When an O atom (bonded to C and Si, and to Ru of the surface; one of 2 alike) of intact adsorbed Si(nPr)(OMe)3 on clean Ru(0001) (coverage 0.63 × 10¹⁴ cm⁻²) is calculated with r²SCAN on r²SCAN+rVV10 geometries, the Bader charge of O (ground state) is -1.37 e, the Bader charge of O (with the core hole, counting its charge) is -0.83 e and the adsorbate's gain of Bader electrons with the core hole (which overstates the charge transfer) is 0.37.
When a C atom (bonded to O and W; one of 6 alike) of intact adsorbed W(CO)6 on ZrO₂(1̄11) (monoclinic, hydroxylated, bridging OH at 4.5 nm⁻²) (coverage 0.75 × 10¹⁴ cm⁻²) is calculated with r²SCAN on r²SCAN+rVV10 geometries, the Bader charge of C (ground state) is 0.89 e and the range of the initial-state C 1s shifts over the like atoms (highest less lowest) is 0.18 eV.
When a nearest-neighbor Ba_Hf–Nb_Hf pair in monoclinic HfO₂ in No. 14 (charge -2, spin 1/2, about C1 symmetry, nucleus: Ba with 7 O at 2.37 to 2.59 Å, part of the defect, 3.34 Å from the atom with the most spin) is calculated with PBEsol on HSE06 geometries (remark: the sign means little, as η is near 1), the quadrupole coupling eQVzz/h of ¹³⁷Ba is -81.8 MHz.
When an O atom (bonded to 4 Zn at 1.94 to 2.01 Å) in amorphous oxide of Ga and Zn in the atomic ratio 1:5 (no defects, quench #6) is calculated with r²SCAN (remark: such values missed their lab check; a learned potential made the glass), the quadrupole coupling C_Q of ¹⁷O is -1.88 MHz and the field-gradient asymmetry η is 0.73.
We ran r²SCAN+rVV10 on the band of the torsion of SH bonded to Zn (mixed with the torsion of SH2 bonded to Zn; one mode per cell) at the reacting site before the step S-H* + HfCl4 → S-HfCl3* + HCl on zinc-blende ZnS(110), with one H2S for each top Zn, a third of them split into SH and H (1.2 nm² cell) (remark: less sure, as it couples to atoms that were held) and found that its share of the named motion in the band is 76 %.
When a P-stacked heterobilayer of GaSe-structured AlS over HfS₂ with the AbC AbbA stacking sequence (bottom-up stacking notation, uppercase anions, strained into a commensurate 1×1 cell) is calculated with HSE06 on r²SCAN+rVV10 geometries (remark: not checked against measurements), the valence band maximum relative to the vacuum above (at 0.30 of the way from Γ to K) is -6.630 eV, the share of the valence band maximum on layer 1 from the bottom is 11 %, the share of the valence band maximum on layer 2 from the bottom is 89 %, the conduction band minimum relative to the vacuum above (at M) is -4.963 eV, the share of the conduction band minimum on layer 1 from the bottom is 100 % and the share of the conduction band minimum on layer 2 from the bottom is 0.00 %.
We ran rev-vdW-DF2 on AlH3(N(CH3)3) adsorbed on Mo(110) precovered with 2.9 (CH3)3CN per nm² (periodic surface cell of 1.75 square nanometres) (remark: it may split as it lands) and found that its net Bader charge on the adsorbate is -0.06 e, its work function change on adsorption is -0.67 eV and its highest harmonic wavenumber of the adsorbate is 3098 cm-1.
We ran r²SCAN on Cu_Si at the (114)[11̄0] symmetric tilt grain boundary in C11b MoSi₂ (most compressed Si substitutional site, solute coverage 1/0.81 nm⁻²) (remark: not checked against measurements) and found that its segregation energy from a substitutional site in bulk MoSi2 (negative if bound) is -0.37 eV.
When Cu substituted for Si at the coincidence interface of tetragonal MoSi₂(110) and the Si-terminated 3C-SiC(111) surface (area per solute 0.71 nm², supercell with 4:9 surface cells, rotation angle 0.1°, in-plane strains in SiC of -2% and -2.3%) is calculated with r²SCAN (remark: this method missed its lab check; an idealized interface, with no sites tried inside the SiC; includes a transfer of charge that parted faces wouldn't have), the Rice-Wang change in the work of separation per solute atom (negative if embrittling) (solute on the SiC fracture surface) is 0.40 eV and the change in the work of separation per area (solute on the SiC fracture surface) is 0.09 J/m².
We ran r²SCAN+rVV10 on a vacuum-separated Hf₀.₅Zr₀.₅O₂ (111) slab containing 6 cation layers and constructed from the monoclinic structure (space group P21/c) (Hf and Zr in alternate planes, bare, doped with 1 La for Hf and 1 interstitial H per 49 Å² cell, dopants in the outermost cation layer) (remark: not checked against measurements) and found that its mean change on doping in the bond vectors of cation layer 1 (counted from the face near the dopants) is 0.30 Å, its mean change on doping in the bond vectors of cation layer 2 (counted from the face near the dopants) is 0.12 Å, its mean change on doping in the bond vectors of cation layer 3 (counted from the face near the dopants) is 0.06 Å, its mean change on doping in the bond vectors of cation layer 4 (counted from the face near the dopants) is 0.02 Å, its mean change on doping in the bond vectors of cation layer 5 (counted from the face near the dopants) is 0.01 Å and its mean change on doping in the bond vectors of cation layer 6 (counted from the face near the dopants) is 0.00 Å.
We ran r²SCAN+rVV10//rev-vdW-DF2 on the reaction Hf(MeCp)2N* + H* → Hf(MeCp)N* + MeCpH* on Hf/N-terminated HfN(100) (MeCpH: 1-methylcyclopentadiene) (remark: this method puts whole depositions too far uphill; an adsorbate's ring lies on the surface, and has nearly left its metal) and found that its reaction energy (each species adsorbed separately) is 0.83 eV.
We ran r²SCAN on the Ta_Cu–S_Cu defect pair in Cu in No. 225 (108-site supercell, 3.94 Å apart on lattice sites 3.57 Å apart, no shared host neighbours) (remark: this method missed its lab check on indium's pairs in Cu and Ag; the interaction reaches far, so further shells and periodic images may matter) and found that its binding energy (positive if they attract) is -0.198 eV.
We ran r²SCAN molecular dynamics on the recoil ejection of O from the surface of rearranged form of fluorinated wurtzite ZnO(10-10), with F (T = 0 K, cell area A = 1.34 nm², E_recoil = 7.284 eV, outward and ⊥ surface, O bound to 3 substrate Zn atoms, height −1.73 Å relative to the topmost atom, single trajectory) and found that its kinetic energy of the O along the normal (at 5.88 fs) is 6.25 eV, its kinetic energy of the O along the normal (at 12.64 fs) is 3.93 eV, its kinetic energy of the O along the normal (at 20.09 fs) is 2.00 eV, its kinetic energy of the O along the normal (at 32.65 fs) is 1.11 eV, its kinetic energy of the O along the normal (at 49 fs) is 0.63 eV and its kinetic energy of the O along the normal (at 70 fs) is 0.41 eV.
We ran r²SCAN+rVV10 on the reaction 1/2 Cl2(g) → Cl(surface) on Cl/Au(100) with 0.7 Cl atoms nm⁻² adsorbed on the originally clean surface (in-plane supercell area: 1.34 nm2) (remark: this method missed its lab check) and found that its mean reaction energy (from zero up to this coverage) is -1.57 eV.
We ran r²SCAN on HSE06 geometries on a nearest-neighbor C_N–C_N pair in AlN (charge +3, spin 1/2, about Cs symmetry, nucleus: N with 4 Al at 1.85 to 1.90 Å, 3.33 Å from the atom with the most spin) and found that its quadrupole coupling eQVzz/h of ¹⁴N is -0.20 MHz and its net spin on the atom (in its Voronoi cell) is 0.026 electrons.
When solid Os(C7H7O)(C5H5) (C7H7O has SMILES CC([O-])=C1C=CC=C1) (hypothetical molecular crystal built by substitution into the Ru analogue's structure, P21/c, 4 f.u. per primitive cell) is calculated with rev-vdW-DF2 (remark: this method missed its lab check on differences between like compounds; probably too high, as the crystal has no thermal expansion or disorder), the sublimation entropy at 298 K and 1 bar is 221 J/(mol K).
When the reaction Ge-S + NH3 → Ge-NH2 + H-S of one molecule with one Ge-S bond in amorphous-phase GeS₂ (in the transition-state structure for one 2.15 Å bond of the attacked GeS3 unit, selected for a low-energy TS, the leaving S bridging 2 Ge at an angle of 105°) is calculated with r²SCAN+rVV10 (remark: a learned potential made the glass; the highest of 2 saddles), the Bader charge of the attacked Ge is 1.55 e, the Bader charge of the leaving S is -0.56 e, the Bader charge of the molecule's N is -1.32 e and the Bader charge of the transferred H is 0.32 e.
When an Al atom (bonded to 1 H at 1.65 Å and 3 O at 1.71 to 1.74 Å; bonded to the added H; 2.3 Å into the amorphous Al2O3 from the interface) at an O vacancy with added 2 H (charge +2; 3.0 Å into the amorphous Al2O3 from the interface) in a stack of amorphous Al₂O₃/amorphous SiO₂ heterostructure is calculated with r²SCAN ΔSCF on HSE06 geometries (remark: atoms' shifts narrowly missed their lab check; one small model of the interface; the frozen core made Al's shifts 12% off in test molecules), the core-level Al 2p binding-energy shift (relative to the same atom without the defect) is 1.16 eV.
We ran r²SCAN+rVV10 on ZrCl₄/NiO(100), clean surface (molecular adsorption, coverage 0.73 nm⁻²) (remark: not checked against measurements; no Hubbard U) and found that its adsorption energy (negative if bound) is -2.94 eV.
When Bi6 cluster adsorbed on clean GaAs(110) (unreacted with the surface) is calculated with r²SCAN+rVV10 (remark: this method missed its lab check), the energy of the heaped or upright form less the flat-lying form is -0.35 eV.
We ran r²SCAN on an added N atom (bonded to 1 Ti at 1.77 Å and 1 Ta at 1.88 Å with an angle of 169°; 2.0 Å into the amorphous Ta2O5 from the electrode's outer plane) at N on O's site (2.0 Å into the amorphous Ta2O5 from the electrode's outer plane) in a stack of amorphous Ta2O5 between TiN(001) electrodes with 5.2 more O per nm² (remark: one small model of the interface) and found that its Bader charge of N (ground state) is -1.30 e and its gain of electrons on the atom with a core hole (in the bands within about 1 eV of the Fermi level) is 0.00.
When Pd_Te in alpha-TeO₂ in No. 92 is calculated with G₀W₀@r²SCAN + r²SCAN relaxation energies (remark: less sure for a partly filled d or f shell; the host's gap may be too narrow; not converged with the cell's size; not checked against measurements), the transition level above valence band (+1/0) is 0.77 eV, the transition level above valence band (0/-1) is 1.14 eV, the transition level above valence band (-1/-2) is 1.60 eV and the transition level above valence band (-2/-3) is 3.41 eV.
We ran r²SCAN on the polar Pca2₁ phase of HfO₂ with 6.25 cat.% Lu and compensating vacancies on 1.56% of O sites (film orientation (001), biaxial strain -2%, one Hf₃₀Lu₂O₆₃ SQS, switching path: uniform, polar ↔ spacer layer swap) (remark: not checked against measurements) and found that its switching barrier is 71.9 meV per formula unit, its energy of the reversed state relative to the start, with the dopants left in place is 19.1 meV per formula unit and its spontaneous polarization (half the charge switched along c) is 54.0 μC/cm².
We ran r²SCAN+rVV10 on rev-vdW-DF2 geometries on an ordered monolayer of the aminosilane C16H37NSi (O-H* + R-SiMe2(NMe2) → O-SiMe2R* + HNMe2, R = dodecyl) on 4H-SiC(0001) with one OH on every top-layer Si atom (remark: not checked against measurements; on the hexagonally stacked one of this polytype's two terraces; a small difference, which magnifies errors; at one density or more, the reference surface relaxed to a lower form) and found that its reaction energy per added molecule (on going from 2.44 to 3.05 per nm², negative if favourable) is -0.7 eV.